Computed values

According to r²SCAN, the (101) surface of inverse spinel Mg2SnO4 (space group Imma) has a surface energy of 1.56 J/m2.
According to r²SCAN, a (110)-oriented surface of Zr3WN6 (space group Ia-3) has a surface energy of 1.46 J/m2.
At the r²SCAN level, a (100)-oriented surface of cubic lead hafnium oxide (space group Pm-3m) shows a surface energy of 0.81 J/m2.
According to GGA-PBEsol, a (001)-oriented surface of Re2Al (space group I4/mmm) has a surface energy of 2.98 J/m2.
According to r²SCAN, a (11-24)-oriented surface of CaZnSi (space group P63/mmc) has a surface energy of 1.05 J/m2.
At the r²SCAN level, the (21-30) surface of ScWSi (space group P-62m) shows a surface energy of 2.16 J/m2.
According to r²SCAN, a (0001)-oriented surface of Sb8Te9 (space group R-3m) has a surface energy of 0.05 J/m2.
At the r²SCAN+rVV10 level, a (114)-oriented surface of Ag3SiTe4 (space group I-42m) shows a surface energy of 0.39 J/m2.
At the r²SCAN level, a (20-21)-oriented surface of PrCrGe3 (space group P63/mmc) shows a surface energy of 0.97 J/m2.
According to r²SCAN+rVV10, a (010)-oriented surface of MoTe16Se7O56 (space group Cm) (remark: perhaps lowered by a distortion) has a surface energy of 0.69 J/m2.
According to r²SCAN, a (20-23)-oriented surface of Hf3SnN2 (space group P63/mmc) has a surface energy of 1.66 J/m2.
According to r²SCAN, the (105) surface of Pd7InGe2 (space group I4/mmm) has a surface energy of 1.38 J/m2.
At the r²SCAN level, the (10-1) surface of ZnTiNb2O8 (space group P2) shows a surface energy of 1.10 J/m2.
At the r²SCAN level, a (010)-oriented surface of Y2Ir2Ga (space group C2/c) shows a surface energy of 1.42 J/m2.
At the r²SCAN level, the (111) surface of beta-WB (space group Cmcm) shows a surface energy of 2.30 J/m2.
According to r²SCAN, a (023)-oriented surface of dititanium nitride (space group Cmcm) has a surface energy of 1.96 J/m2.
At the r²SCAN+rVV10 level, a (001)-oriented surface of Bi23TcTe24Se24 (space group Cm) shows a surface energy of 0.40 J/m2.
According to r²SCAN, a (10-11)-oriented surface of Zr2IrAl3 (space group R-3m) has a surface energy of 1.91 J/m2.
According to r²SCAN+rVV10, a (101)-oriented surface of Cu2ZnSnTe3Se (space group P1) has a surface energy of 0.51 J/m2.
According to r²SCAN, the (100) surface of Sc8N7 (space group Fm-3m) has a surface energy of 1.33 J/m2.
At the r²SCAN level, a (0001)-oriented surface of AlVO3 (space group R-3) shows a surface energy of 1.88 J/m2.
According to r²SCAN, the (11-21) surface of Cu2ZrSn (space group P63/mmc) has a surface energy of 1.56 J/m2.
According to r²SCAN, the (112) surface of SrPtGe3 (space group I4mm) has a surface energy of 0.82 J/m2.
According to r²SCAN, the (311) surface of Ca2Ga3 (space group Fdd2) has a surface energy of 0.86 J/m2.
According to r²SCAN, a (100)-oriented surface of MgCu3Au4 (space group I4/mmm) has a surface energy of 1.17 J/m2.
According to r²SCAN, a (100)-oriented surface of Ag8Zn3Sc4TiF28 (space group Pm) has a surface energy of 0.41 J/m2.
At the r²SCAN level, a (001)-oriented surface of PbBi4S7 (space group C2/m) shows a surface energy of 0.17 J/m2.
At the r²SCAN level, the (112) surface of ThGa2 (space group I41/amd) shows a surface energy of 1.22 J/m2.
According to r²SCAN, the (11-22) surface of Ru5Ir (space group P-62m) has a surface energy of 3.31 J/m2.
According to r²SCAN, the (111) surface of Ba8Sr7RuO2(O2)15 (space group P1) (remark: may be polar) has a surface energy of 0.48 J/m2.
At the r²SCAN level, a (010)-oriented surface of Y2ThCo (space group Pnma) shows a surface energy of 1.11 J/m2.
According to r²SCAN, a (001)-oriented surface of ErNiIr (space group Imma) (another cut, no spin) has a surface energy of 1.92 J/m2.